First-principles data

| crystal | space group | system | functional | result |
|---|---|---|---|---|
| (010)-oriented YNi<sub>2</sub>Pd<sub>4</sub> surface | Cmmm, no. 65 | - | PBEsol | surface energy γ 1.8 J m⁻² |
| AgCrVSe<sub>4</sub> | P4<sub>1</sub>22, no. 91 | - | r2SCAN+rVV10 | maximum atomic magnetic moment μ<sub>max</sub> 2.91 Bohr magnetons; μ<sub>0M</sub> 0.32 T; absolute DOS spin polarization at E<sub>F</sub> 65 %; min(E<sub>non</sub>-FM) − E<sub>FM</sub> 37 meV per magnetic atom |
| Ti<sub>5</sub>NiN | P4/mmm, no. 123 | - | r2SCAN | maximum atomic magnetic moment μ<sub>max</sub> 0.79 Bohr magnetons; μ<sub>0M</sub> 0.21 T; absolute DOS spin polarization at E<sub>F</sub> 16 %; min(E<sub>non</sub>-FM) − E<sub>FM</sub> 27 meV per magnetic atom |
| AgHg<sub>4</sub>SbTe<sub>3</sub> | P-43m, no. 215 | - | r2SCAN+rVV10 | ρ<sub>calc</sub> 8.23 g/cm3; decomposition energy ΔE<sub>d</sub> (compound minus competing phases) 85 meV atom⁻¹; E<sub>coh</sub> per atom 1.85 eV atom⁻¹; Fermi-level density of states 0.05 per eV per atom |
| Be<sub>3</sub>B<sub>14</sub> | R3m, no. 160 | - | SCAN | volume per atom 7 Å³ per atom |
| Cr<sub>5</sub>In<sub>3</sub>Si<sub>2</sub> | P-1, no. 2 | - | r2SCAN | calculated bandgap energy 0.0 eV |
| Sr2Ga2Te5 | Pbca | - | r2SCAN | volume per atom 36 Å³ per atom |
| TiW<sub>3</sub>Si<sub>2</sub> | F222, no. 22 | - | r2SCAN | volume per atom 15 Å³ per atom |
| BaCuFeO<sub>3</sub> | Pc, no. 7 | - | r2SCAN+U | net magnetic moment μ 0.0 μ_B/atom |
| CaSiAs<sub>2</sub>S<sub>6</sub> | P2<sub>1</sub>/c, no. 14 | - | r2SCAN | ρ<sub>calc</sub> 2.64 g/cm3; decomposition energy ΔE<sub>d</sub> (compound minus competing phases) 112 meV atom⁻¹; E<sub>coh</sub> per atom 3.73 eV atom⁻¹ |
| SiCO4 | I-4 | (100) surface | r2SCAN | surface energy γ 1.0 J m⁻² |
| NbRe<sub>2</sub>Rh<sub>5</sub> | Pmmn, no. 59 | - | r2SCAN | relative mass increase Δm/m<sub>0</sub> for the first S uptake step 4.9 % |
| Heusler ScPt<sub>2</sub>In | - | - | r2SCAN | volume per atom 18 Å³ per atom |
| Mo<sub>5</sub>O<sub>14</sub>Cl<sub>2</sub> | P2<sub>1</sub>, no. 4 | - | r2SCAN+rVV10 | volume per atom 15 Å³ per atom |
| Zr2TaSe | P4/nmm | - | r2SCAN | net magnetic moment μ 0.0 μ_B/atom |
| Sc<sub>4</sub>Ni<sub>2</sub>Tl<sub>5</sub> | P2/m, no. 10 | - | r2SCAN | ρ<sub>calc</sub> 9.43 g/cm3; decomposition energy ΔE<sub>d</sub> (compound minus competing phases) 9 meV atom⁻¹; E<sub>coh</sub> per atom 3.59 eV atom⁻¹; Fermi-level density of states 0.55 per eV per atom |
| Mn<sub>3</sub>FeSi<sub>6</sub> | Pcc2, no. 27 | spin-restricted | r2SCAN | ρ<sub>calc</sub> 5.37 g/cm3; E<sub>coh</sub> per atom 4.29 eV atom⁻¹; Fermi-level density of states 0.832 per eV per atom |
| AuAl | P2<sub>1</sub>2<sub>1</sub>2<sub>1</sub>, no. 19 | - | r2SCAN | bulk modulus B 111 GPa |
| (211)-oriented beta-Mn-type Mo<sub>3</sub>Al<sub>2</sub>C surface | - | - | r2SCAN | workfunction 4.1 eV |
| Fe<sub>3</sub>TeI<sub>4</sub> | P2<sub>1</sub>3, no. 198 | - | r2SCAN+U+rVV10 | ρ<sub>calc</sub> 4.63 g/cm3; decomposition energy ΔE<sub>d</sub> (compound minus competing phases) 96 meV atom⁻¹ |
| GaNaTe2 | I4/mcm | - | a fit to the RPA's screening (on r2SCAN's bands) | screening wavenumber 1.12 Å⁻¹ |
| (11-20)-oriented Sc<sub>3</sub>HfFePd<sub>3</sub>Sb<sub>4</sub> surface | R3m, no. 160 | - | r2SCAN+rVV10 | surface energy γ 1.6 J m⁻² |
| FeGa2Al | P-421m | - | r2SCAN | ρ<sub>calc</sub> 5.98 g/cm3; decomposition energy ΔE<sub>d</sub> (compound minus competing phases) -3 meV atom⁻¹; E<sub>coh</sub> per atom 3.63 eV atom⁻¹ |
| V<sub>4</sub>SiAs<sub>4</sub> | Pmmn, no. 59 | - | r2SCAN+rVV10 | net magnetic moment μ 0.0 μ_B/atom |